Simulation summary

We ran GGA-PBEsol on WPt₂In (P4/mmm) (remark: without LO-TO splitting) and found that its highest phonon wavenumber at q = 0 (without LO–TO splitting) is 162 1/cm.